Relaxed structures from a DFT study of a Ga vacancy near the interface of SiO2 on the polar faces of Al0.25Ga0.75N

They can include metastable forms and reference structures, such as a clean host or a free molecule. Learned potentials proposed many of the starting structures, and made any amorphous part.

A periodic cell (Al20Ga58H6N75O73Si33, charge +4, net moment 1 μB), relaxed in r2SCAN:
265
Lattice="11.4786 0 0 -0.4415 11.4701 0 0.8757 -0.6175 24.9292" pbc="T T T"
N 2.316 8.821 0.406
N 8.516 7.181 0.524
N 4.62 11.06 0.578
N 9.428 4.157 0.704
N 3.327 5.69 0.735
N 0.189 6.426 0.696
N 5.426 7.927 0.688
N 1.876 0.391 0.838
N 7.232 1.91 0.848
N 6.292 4.951 0.795
N 10.757 9.547 0.846
N 7.776 10.317 0.847
N 10.366 1.115 0.936
N 4.148 2.677 0.892
N 1.05 3.369 0.855
Ga 10.326 7.698 1.241
Ga 4.091 9.296 1.211
Ga 6.793 0.089 1.345
Ga 3.736 0.838 1.295
Ga 8.093 5.417 1.321
Ga 1.941 7.017 1.256
Ga 7.227 8.515 1.327
Al 1.06 10.039 1.266
Ga 9.022 2.386 1.415
Ga 2.801 3.942 1.431
Ga 11.187 4.684 1.35
Al 5.026 6.191 1.424
Al 9.484 10.837 1.438
Al 0.591 1.633 1.454
Ga 5.917 3.179 1.452
N 10.29 7.701 3.224
N 4.116 9.212 3.218
N 1.111 9.961 3.193
N 6.78 0.077 3.3
N 3.732 0.843 3.271
N 0.633 1.622 3.326
N 11.189 4.671 3.298
N 8.057 5.438 3.282
N 5.016 6.208 3.309
N 1.988 6.99 3.256
N 7.169 8.471 3.274
N 9.448 10.774 3.318
N 8.982 2.391 3.363
N 5.913 3.197 3.383
N 2.824 3.971 3.365
Ga 1.96 0.305 3.863
Ga 10.329 1.101 3.925
Ga 4.136 2.632 3.941
Ga 1.046 3.413 3.945
Ga 9.414 4.191 3.933
Al 6.333 4.956 3.924
Al 3.269 5.724 3.913
Ga 0.178 6.463 3.874
Ga 8.53 7.216 3.909
Al 5.434 7.98 3.874
Al 2.392 8.739 3.873
Ga 10.791 9.485 3.859
Ga 7.666 10.264 3.917
Ga 4.578 11.007 3.905
Ga 7.21 1.863 3.954
N 1.953 0.31 5.821
N 6.338 4.942 5.828
N 3.239 5.719 5.833
N 5.429 8.003 5.793
N 2.412 8.707 5.809
N 10.773 9.491 5.824
N 10.323 1.084 5.878
N 7.192 1.814 5.905
N 4.123 2.619 5.903
N 1.009 3.423 5.895
N 9.453 4.193 5.885
N 0.188 6.426 5.863
N 8.525 7.226 5.874
N 7.626 10.289 5.899
N 4.606 10.982 5.885
Ga 0.631 1.592 6.436
Ga 8.983 2.38 6.434
Al 1.928 6.955 6.408
Al 4.148 9.229 6.444
Ga 1.064 9.999 6.431
Ga 9.434 10.755 6.449
Al 6.762 0.066 6.476
Ga 3.712 0.8 6.479
Ga 5.907 3.159 6.481
Ga 2.793 3.921 6.458
Al 11.188 4.672 6.451
Ga 8.092 5.436 6.518
Ga 5.025 6.219 6.479
Ga 10.31 7.718 6.455
Ga 7.181 8.485 6.496
N 1.923 6.915 8.325
N 6.768 0.071 8.41
N 0.664 1.546 8.394
N 8.975 2.367 8.361
N 11.179 4.63 8.361
N 10.274 7.738 8.417
N 4.191 9.179 8.355
N 1.065 10.049 8.405
N 9.427 10.743 8.447
N 3.686 0.831 8.459
N 5.874 3.184 8.458
N 2.822 3.87 8.467
N 8.043 5.412 8.492
N 5.075 6.205 8.497
N 7.141 8.47 8.518
Ga 10.317 1.107 8.921
Al 4.152 2.599 8.92
Ga 0.109 6.432 8.937
Ga 2.39 8.723 8.887
Ga 7.645 10.267 8.941
Al 1.948 0.313 9.007
Ga 7.221 1.86 8.998
Ga 1 3.343 8.984
Ga 9.411 4.126 9.037
Ga 3.288 5.685 8.96
Al 6.33 4.909 9.127
Ga 8.52 7.207 9.104
Al 5.417 7.964 9.137
Ga 10.789 9.495 9.06
Ga 4.586 10.962 9.097
N 10.376 1.208 10.802
N 4.122 2.608 10.831
N 2.358 8.581 10.808
N 7.358 2.094 10.927
N 0.123 6.45 10.874
N 1.925 0.328 10.976
N 9.451 4.059 10.979
N 4.433 10.865 11.008
N 1.008 3.279 11.077
N 6.314 4.887 11.103
N 3.2 5.662 11.062
N 8.523 7.201 11.056
N 5.304 7.96 11.137
N 10.866 9.523 11.055
O 7.443 10.091 11.082
Ga 2.776 3.845 11.221
Al 1.845 6.892 11.177
Ga 3.771 0.803 11.32
Al 0.577 1.501 11.547
Al 9.098 2.316 11.618
Ga 5.856 3.048 11.608
Ga 11.191 4.678 11.567
Al 3.919 9.238 11.619
Ga 1.23 9.949 11.557
Ga 8.167 5.349 11.672
Ga 9.877 11.001 11.662
Ga 4.974 6.141 11.81
Ga 10.31 7.721 11.756
Ga 7.09 8.226 11.798
N 8.008 10.75 12.118
O 11.465 0.522 13.047
O 5.299 2.141 13.146
O 2.548 9.589 13.068
O 9.257 1.891 13.308
O 11.4 5.161 13.302
H 10.485 7.864 13.272
O 8.693 5.331 13.395
O 7.461 8.713 13.527
O 5.114 6.161 13.64
Si 7.647 10.257 13.889
Si 10.242 0.917 14.131
Si 10.076 5.3 14.215
O 9.029 10.949 14.413
Si 5.355 2.507 14.683
Si 2.876 9.406 14.687
O 3.72 8.039 14.78
O 6.434 10.775 14.797
O 6.345 3.725 14.917
O 3.813 10.701 14.94
O 3.62 2.882 15.047
O 3.039 5.477 15.024
Si 4.325 6.551 14.99
O 10.099 3.997 15.173
O 10.131 6.582 15.229
H 3.25 2.028 15.334
O 10.918 1.54 15.444
Si 5.591 -0.309 15.717
O 5.538 1.319 15.729
O 1.161 3.516 15.678
O 1.656 9.373 15.723
Si 2.622 4.146 15.795
Si 11.087 3.068 16.003
O 7.8 5.669 15.991
Si 7.178 4.19 16.244
Si 8.98 6.757 16.345
O 5.11 6.545 16.422
O 8.55 8.334 16.461
O 8.177 3.031 16.75
O 10.792 9.729 16.678
Si 0.827 9.346 17.134
O 5.075 10.586 17.207
O 3.14 4.121 17.27
Si 9.331 9.466 17.346
O 6.037 4.321 17.383
O 10.663 3.132 17.56
O 8.409 10.792 17.576
Si 5.647 5.833 17.824
O 9.511 6.327 17.811
O 0.923 7.896 17.884
Si 9.112 3.016 18.1
O 1.419 10.478 18.149
O 6.974 6.4 18.594
Si 5.358 -0.402 18.773
O 4.366 0.894 18.837
Si 3.165 4.733 18.772
O 9.684 8.939 18.836
O 8.939 1.63 18.875
O 4.43 5.74 18.876
Si 8.398 0.117 18.957
O 8.628 4.244 19.042
O 1.82 5.589 18.976
Si 8.486 5.866 18.988
O 6.815 0.126 19.168
Si 1.338 7.113 19.266
O 3.352 3.41 19.649
Si 1.62 -0.385 19.653
O 1.976 1.191 19.729
O 4.427 9.807 19.684
Si 3.47 1.816 19.852
O 2.585 7.906 19.908
O 11.132 10.838 20.073
Si 9.855 9.863 20.166
O 11.589 6.953 20.313
O 8.578 10.835 20.251
O 8.944 6.489 20.393
Si 3.253 9.18 20.641
O 2.136 10.355 20.739
Si 10.217 7.179 21.12
O 4.171 1.721 21.299
O 9.993 8.769 21.328
O 5.845 -0.286 22.043
O 3.624 8.712 22.169
Si 5.062 1.05 22.418
O 10.204 6.531 22.637
O 6.285 1.937 23.083
O 6.087 8.613 23.148
O 1.638 7.23 23.174
O 5.432 3.998 23.341
O 11.57 4.209 23.285
O 10.147 1.912 23.421
O 8.913 4.217 23.36
O 2.821 4.59 23.352
O 7.427 6.205 23.425
O 1.496 0.857 23.488
O 4.78 6.462 23.472
Si 2.696 8.374 23.49
Ga 5.999 10.353 23.545
O 8.18 -0.578 23.566
O 4.061 0.574 23.627
O 8.654 8.3 23.586
O 1.933 9.817 23.644
O 10.313 10.321 23.619
Ga 1.265 5.515 23.671
Si 9.023 6.74 23.722
Si 10.274 3.456 23.818
Ga 7.171 4.211 23.785
Ga 11.235 0.573 23.881
Si 4.254 4.974 23.878
Si 6.156 7.229 23.851
Si 2.648 -0.101 24.008
Si 8.842 9.837 24.003
H 8.127 1.263 24.752
H 5.083 2.111 24.805
H 1.949 2.744 24.758
H 11.57 9.024 24.754

A periodic cell (Al20Ga58H6N75O73Si33, charge +4, net moment 1 μB), relaxed in r2SCAN:
265
Lattice="11.4786 0 0 -0.4415 11.4701 0 0.8757 -0.6175 24.9292" pbc="T T T"
N 2.332 8.811 0.422
N 8.535 7.176 0.532
N 4.636 11.057 0.598
N 9.444 4.15 0.728
N 0.204 6.419 0.724
N 5.442 7.924 0.709
N 6.307 4.951 0.823
N 3.343 5.686 0.764
N 1.894 0.383 0.856
N 10.382 1.106 0.948
N 7.249 1.908 0.866
N 4.168 2.676 0.915
N 1.067 3.364 0.877
N 10.777 9.546 0.86
N 7.795 10.314 0.858
Ga 4.106 9.294 1.228
Ga 3.754 0.836 1.312
Ga 8.112 5.417 1.339
Ga 1.957 7.016 1.277
Ga 10.343 7.697 1.256
Ga 7.246 8.512 1.339
Al 1.079 10.033 1.284
Ga 6.811 0.086 1.36
Ga 9.041 2.378 1.433
Ga 11.202 4.678 1.374
Al 5.041 6.191 1.448
Al 0.607 1.626 1.468
Ga 5.936 3.178 1.475
Ga 2.817 3.939 1.455
Al 9.501 10.833 1.457
N 10.307 7.709 3.244
N 4.135 9.219 3.242
N 1.129 9.967 3.214
N 6.8 0.083 3.318
N 3.749 0.849 3.293
N 0.649 1.624 3.341
N 11.207 4.674 3.324
N 8.077 5.446 3.304
N 5.034 6.217 3.335
N 2.006 6.999 3.28
N 7.188 8.477 3.29
N 9.466 10.777 3.336
N 9.002 2.392 3.383
N 5.935 3.202 3.406
N 2.841 3.978 3.39
Ga 1.975 0.312 3.882
Al 6.352 4.964 3.942
Al 3.286 5.733 3.934
Ga 0.196 6.47 3.889
Ga 8.548 7.226 3.93
Al 5.456 7.99 3.898
Al 2.41 8.749 3.894
Ga 10.808 9.493 3.883
Ga 7.685 10.27 3.938
Ga 4.599 11.015 3.922
Ga 10.348 1.101 3.951
Ga 7.232 1.867 3.976
Ga 4.156 2.64 3.956
Ga 1.063 3.411 3.966
Ga 9.43 4.193 3.954
N 1.968 0.328 5.842
N 6.357 4.959 5.848
N 5.453 8.024 5.822
N 2.431 8.727 5.836
N 10.793 9.509 5.85
N 10.345 1.089 5.904
N 7.216 1.827 5.933
N 4.144 2.638 5.92
N 1.027 3.426 5.917
N 9.471 4.202 5.909
N 3.259 5.738 5.857
N 0.211 6.44 5.879
N 8.545 7.247 5.897
N 7.645 10.306 5.915
N 4.628 11.001 5.91
Al 1.946 6.974 6.425
Al 6.79 0.077 6.503
Ga 3.726 0.823 6.481
Ga 0.643 1.598 6.478
Ga 9.012 2.383 6.463
Ga 5.929 3.175 6.493
Ga 2.809 3.937 6.469
Al 11.211 4.686 6.46
Ga 8.113 5.456 6.53
Ga 5.049 6.241 6.494
Ga 10.333 7.735 6.473
Ga 7.209 8.517 6.541
Al 4.167 9.249 6.459
Ga 1.08 10.022 6.461
Ga 9.444 10.763 6.495
N 1.946 6.945 8.349
N 6.777 0.102 8.444
N 0.679 1.555 8.448
N 9.011 2.367 8.397
N 11.208 4.652 8.363
N 10.307 7.757 8.434
N 4.209 9.22 8.385
N 1.091 10.086 8.442
N 3.704 0.869 8.462
N 5.894 3.214 8.473
N 2.839 3.899 8.474
N 8.063 5.436 8.503
N 5.097 6.24 8.533
N 9.43 10.746 8.473
N 7.168 8.509 8.553
Al 4.168 2.634 8.934
Ga 2.406 8.755 8.904
Ga 10.337 1.086 8.992
Ga 7.242 1.893 9.012
Ga 1.017 3.363 9.005
Ga 9.44 4.148 9.022
Ga 3.306 5.708 8.957
Ga 0.13 6.447 8.953
Ga 4.584 11.025 9.036
Al 1.992 0.349 9.066
Al 6.355 4.934 9.131
Ga 8.55 7.236 9.116
Ga 10.809 9.518 9.087
Ga 7.642 10.32 9.122
Al 5.45 8.008 9.152
N 4.142 2.688 10.828
N 2.384 8.633 10.83
N 10.367 1.11 10.905
N 7.372 2.135 10.942
N 9.484 4.083 10.944
N 0.17 6.453 10.891
N 2.044 0.367 11.037
N 4.331 10.915 11.011
N 1.023 3.291 11.057
N 6.336 4.912 11.138
N 3.235 5.71 11.1
N 8.58 7.208 11.069
N 10.892 9.535 11.092
N 7.782 10.234 11.149
Al 1.874 6.936 11.177
N 5.361 8.036 11.193
Ga 2.774 3.891 11.251
Ga 3.841 0.982 11.61
Al 0.605 1.498 11.603
Al 9.123 2.356 11.599
Ga 5.87 3.058 11.626
Ga 11.211 4.677 11.571
Ga 1.221 10.008 11.592
Ga 9.59 10.828 11.591
Ga 8.215 5.375 11.653
Ga 5.022 6.197 11.723
Ga 7.245 8.414 11.744
Al 3.915 9.214 11.707
Ga 10.37 7.72 11.781
O 6.964 11.065 12.109
O 5.151 1.928 13.062
O 2.55 9.649 13.074
O 11.739 0.914 13.213
O 9.322 2.118 13.292
O 11.326 5.122 13.312
H 10.526 7.842 13.3
O 8.609 5.239 13.399
O 7.373 8.902 13.513
O 9.083 11.037 13.648
Si 7.471 10.489 13.662
O 5.062 5.966 13.769
Si 10.321 1.073 13.989
H 5.744 5.304 14.019
Si 10.002 5.223 14.224
Si 5.049 2.462 14.619
O 3.615 7.888 14.562
Si 2.923 9.361 14.666
O 3.543 3.054 14.751
O 6.233 3.608 14.77
O 4.099 10.446 14.81
O 6.632 11.076 14.895
Si 4.1 6.465 15.122
O 10.033 3.97 15.23
O 2.819 5.476 15.163
O 10.014 6.534 15.2
O 10.647 1.448 15.517
Si 5.648 -0.269 15.711
O 5.301 1.311 15.704
O 1.055 3.376 15.673
Si 2.557 3.945 15.714
O 1.761 9.371 15.761
O 7.662 5.584 15.914
Si 10.991 2.975 16.031
Si 7.067 4.074 16.137
Si 8.865 6.655 16.318
O 4.984 6.543 16.465
O 8.476 8.232 16.491
O 10.772 9.596 16.591
O 8.062 2.949 16.711
Si 0.81 9.28 17.11
O 3.076 3.911 17.211
O 5.898 4.241 17.243
O 5.062 10.584 17.18
Si 9.32 9.359 17.316
O 10.553 3.066 17.586
O 8.399 10.683 17.556
Si 5.552 5.718 17.813
O 9.392 6.169 17.768
O 0.922 7.822 17.838
Si 8.996 2.92 18.072
O 1.328 10.412 18.155
O 6.875 6.266 18.587
Si 3.064 4.577 18.684
O 8.84 1.526 18.833
O 4.332 5.584 18.841
O 9.731 8.862 18.802
Si 4.874 10.984 18.765
Si 8.355 0 18.931
O 4.329 0.804 18.869
O 1.742 5.479 18.872
O 8.488 4.117 19.044
Si 8.394 5.737 18.974
O 6.78 -0.01 19.184
Si 1.302 7.003 19.213
O 3.251 3.311 19.639
O 4.37 9.695 19.632
Si 1.57 -0.478 19.672
O 1.938 1.087 19.781
Si 3.422 1.73 19.866
O 2.552 7.769 19.892
O 11.09 10.77 20.124
Si 9.833 9.773 20.15
O 8.541 10.723 20.222
O 11.543 6.855 20.26
O 8.896 6.383 20.356
Si 3.214 9.059 20.609
O 2.089 10.22 20.723
Si 10.173 7.08 21.076
O 4.148 1.682 21.308
O 9.943 8.666 21.299
O 5.827 -0.321 22.054
O 3.612 8.622 22.141
Si 5.062 1.029 22.418
O 10.169 6.47 22.61
O 6.3 1.916 23.055
O 1.613 7.228 23.215
O 6.084 8.604 23.174
O 11.578 4.201 23.311
O 10.164 1.898 23.447
O 5.439 3.973 23.384
O 8.915 4.188 23.387
O 2.83 4.582 23.385
O 7.433 6.194 23.445
O 1.516 0.844 23.507
O 4.793 6.446 23.497
Si 2.705 8.351 23.49
O 8.669 8.289 23.599
O 1.987 9.814 23.642
Ga 6.011 10.348 23.558
O 10.328 10.307 23.613
O 7.75 10.882 23.577
O 4.083 0.586 23.658
Ga 1.274 5.504 23.697
Si 9.032 6.729 23.727
Si 10.285 3.443 23.842
Ga 7.178 4.205 23.81
Ga 11.254 0.556 23.89
Si 4.266 4.96 23.907
Si 6.164 7.22 23.874
Si 2.674 -0.107 24.026
Si 8.857 9.829 24.011
H 8.145 1.263 24.77
H 5.096 2.112 24.828
H 1.967 2.745 24.78
H 11.589 9.019 24.768

A periodic cell (Al20Ga58H6N75O73Si33, charge +3), relaxed in r2SCAN:
265
Lattice="11.4786 0 0 -0.4415 11.4701 0 0.8757 -0.6175 24.9292" pbc="T T T"
N 8.482 7.147 0.481
N 2.293 8.808 0.452
N 4.614 11.034 0.601
N 9.393 4.123 0.701
N 3.286 5.685 0.724
N 0.154 6.417 0.709
N 5.407 7.896 0.689
N 6.23 4.856 0.769
N 1.868 0.383 0.876
N 7.213 1.87 0.903
N 1.023 3.36 0.859
N 10.742 9.526 0.854
N 7.764 10.293 0.864
N 10.358 1.107 0.959
N 4.125 2.661 0.975
Ga 8.02 5.377 1.246
Ga 10.28 7.675 1.226
Ga 4.083 9.265 1.21
Ga 3.73 0.812 1.306
Ga 11.147 4.668 1.334
Ga 1.914 6.999 1.263
Ga 7.204 8.477 1.299
Al 1.041 10.03 1.273
Ga 6.776 0.049 1.366
Ga 9 2.363 1.425
Ga 2.775 3.943 1.422
Al 5.007 6.14 1.378
Al 9.474 10.819 1.433
Al 0.585 1.622 1.466
Ga 5.9 3.135 1.521
N 10.262 7.672 3.223
N 4.097 9.179 3.229
N 1.09 9.936 3.207
N 6.765 0.043 3.341
N 3.713 0.807 3.295
N 0.617 1.599 3.34
N 11.158 4.644 3.293
N 8.023 5.405 3.253
N 4.994 6.173 3.29
N 1.962 6.963 3.266
N 7.149 8.435 3.263
N 9.436 10.746 3.319
N 8.957 2.359 3.394
N 2.794 3.952 3.369
N 5.898 3.157 3.455
Ga 1.939 0.277 3.868
Ga 10.318 1.069 3.92
Ga 4.094 2.604 3.935
Ga 1.019 3.393 3.943
Ga 9.382 4.175 3.916
Al 6.309 4.939 3.917
Al 3.251 5.7 3.906
Ga 0.155 6.434 3.866
Ga 8.503 7.174 3.886
Al 5.413 7.941 3.861
Al 2.373 8.709 3.872
Ga 10.773 9.451 3.853
Ga 7.658 10.215 3.903
Ga 4.551 10.967 3.908
Ga 7.194 1.822 3.985
N 1.931 0.279 5.832
N 6.314 4.93 5.836
N 3.224 5.693 5.827
N 5.409 7.968 5.792
N 2.396 8.671 5.811
N 10.761 9.45 5.824
N 10.312 1.043 5.881
N 4.082 2.59 5.898
N 0.978 3.388 5.891
N 9.43 4.167 5.888
N 0.174 6.386 5.865
N 8.508 7.178 5.861
N 7.623 10.233 5.887
N 4.575 10.942 5.894
N 7.171 1.777 6.001
Al 6.74 -0.032 6.443
Ga 9.014 2.356 6.408
Ga 5.835 3.165 6.43
Al 1.915 6.921 6.412
Ga 10.29 7.673 6.439
Al 4.125 9.187 6.448
Ga 1.055 9.96 6.426
Ga 9.424 10.711 6.446
Ga 3.687 0.775 6.482
Ga 0.617 1.563 6.45
Ga 2.756 3.903 6.46
Al 11.172 4.637 6.458
Ga 8.07 5.405 6.526
Ga 4.991 6.199 6.503
Ga 7.167 8.432 6.491
N 1.919 6.881 8.328
N 6.757 -0.013 8.396
N 0.632 1.509 8.411
N 8.97 2.32 8.392
N 2.789 3.845 8.421
N 11.156 4.576 8.368
N 10.255 7.681 8.403
N 4.179 9.147 8.367
N 1.07 10.005 8.399
N 9.429 10.696 8.432
N 3.662 0.817 8.458
Ga 7.168 1.818 8.543
N 5.834 3.157 8.473
N 8.02 5.361 8.511
N 5.051 6.171 8.531
N 7.132 8.405 8.494
Ga 10.312 1.043 8.938
Ga 0.11 6.385 8.911
Ga 2.384 8.678 8.916
Al 1.926 0.276 9.009
Al 4.082 2.598 8.959
Ga 1.013 3.306 9.046
Ga 9.394 4.095 9.046
Ga 3.256 5.615 9.032
Ga 10.805 9.428 9.014
Ga 7.652 10.184 8.993
Al 6.305 4.881 9.148
Ga 8.508 7.161 9.123
Ga 4.546 10.944 9.079
Al 5.417 7.941 9.151
N 4.008 2.632 10.826
N 0.132 6.395 10.838
N 10.294 1.041 10.876
N 2.363 8.568 10.857
O 7.891 10.036 10.915
N 1.907 0.283 10.951
N 0.929 3.198 11.035
N 9.389 3.988 10.994
N 3.186 5.63 11.048
N 10.881 9.444 11.028
N 4.418 10.899 10.986
N 6.293 4.872 11.139
N 8.527 7.14 11.086
Al 1.85 6.862 11.183
N 5.378 8.043 11.178
Ga 3.727 0.826 11.326
Ga 9.561 10.715 11.337
N 7.401 1.337 11.488
Ga 11.19 4.628 11.52
Al 0.561 1.395 11.613
Al 3.924 9.279 11.64
Ga 1.205 9.944 11.589
Ga 2.64 3.826 11.7
Ga 8.147 5.332 11.729
Ga 10.344 7.646 11.723
Al 9.293 2.319 11.75
Ga 5.429 3.349 11.825
Ga 4.924 6.238 11.82
Ga 7.232 8.431 11.766
N 6.964 0.469 12.014
O 2.555 9.746 13.073
O 11.636 0.661 13.18
O 5.275 2.149 13.152
H 2.84 3.71 13.212
O 11.427 5.163 13.237
H 10.571 7.838 13.224
O 9.323 1.872 13.396
O 8.735 5.17 13.427
O 7.645 8.785 13.536
O 5.026 6.029 13.637
Si 10.348 0.867 14.165
Si 10.148 5.255 14.199
O 9.144 10.852 14.335
O 3.422 7.826 14.543
Si 2.985 9.374 14.636
Si 8.009 9.742 14.747
Si 5.331 2.444 14.754
O 6.428 3.646 14.836
O 4.277 10.33 14.775
Si 4.172 6.44 14.959
O 10.124 6.648 15.1
O 10.282 4.053 15.245
O 3.011 5.329 15.22
O 3.85 2.823 15.256
O 5.84 1.131 15.535
O 6.762 10.387 15.497
O 10.812 1.485 15.573
O 1.262 3.29 15.704
O 7.739 5.85 15.84
O 1.929 9.562 15.83
Si 5.298 11.017 15.822
Si 2.767 3.861 15.876
Si 11.187 3.005 16.052
Si 7.167 4.307 16.108
Si 8.94 6.907 16.13
O 8.709 8.724 16.069
O 5.036 6.698 16.338
O 8.236 3.254 16.681
O 11.025 9.854 16.661
O 6.014 4.464 17.23
Si 1.06 9.488 17.206
Si 9.565 9.731 17.307
O 4.758 10.68 17.291
O 3.028 3.961 17.436
O 9.11 -0.413 17.506
O 10.701 3.159 17.599
Si 5.565 5.945 17.715
O 9.353 6.75 17.661
O 1.053 8.023 17.921
Si 9.127 3.2 18.045
O 1.562 10.618 18.259
O 6.883 6.56 18.471
Si 3.141 4.744 18.826
O 4.381 5.798 18.783
O 9.741 9.113 18.77
Si 5.343 -0.345 18.859
Si 8.462 0.283 18.894
O 8.782 1.858 18.861
O 8.706 4.521 18.891
Si 8.413 6.117 18.859
O 6.903 0.01 18.991
O 1.817 5.649 19.044
O 4.512 1.029 19.097
Si 1.378 7.184 19.311
Si 1.735 -0.27 19.776
O 4.451 9.851 19.769
O 3.428 3.548 19.858
O 2.12 1.288 19.956
O 2.605 7.955 20.003
Si 3.606 1.96 20.101
Si 9.916 10.011 20.149
O 11.217 10.948 20.089
O 9.117 -0.439 20.184
O 8.876 6.74 20.251
O 11.545 7.062 20.266
Si 3.292 9.223 20.737
O 2.173 10.392 20.863
Si 10.165 7.286 21.07
O 9.987 8.889 21.285
O 4.351 1.927 21.525
O 5.799 -0.246 22.076
O 3.659 8.715 22.241
O 10.086 6.527 22.522
Si 5.243 1.157 22.609
O 5.361 4.186 23.229
O 1.59 7.28 23.212
O 6.135 8.626 23.174
O 11.45 4.295 23.291
O 2.75 4.655 23.349
O 6.434 1.92 23.413
O 10.192 1.903 23.388
O 8.777 4.112 23.401
O 7.384 6.241 23.387
O 1.536 0.855 23.513
O 4.651 6.599 23.538
Si 2.716 8.362 23.542
Ga 6.011 10.367 23.521
O 8.198 -0.57 23.582
O 8.715 8.319 23.576
O 4.122 0.619 23.735
Ga 7.016 3.699 23.739
Ga 1.201 5.552 23.676
Si 8.94 6.729 23.665
O 1.985 9.828 23.694
O 10.333 10.331 23.665
Si 10.202 3.448 23.804
Si 4.198 5.052 23.843
Si 6.131 7.216 23.834
Ga 11.269 0.58 23.9
Si 2.705 -0.085 24.039
Si 8.851 9.842 24.018
H 8.048 1.227 24.805
H 1.93 2.724 24.762
H 11.563 9.004 24.762
H 5.116 2.088 24.891
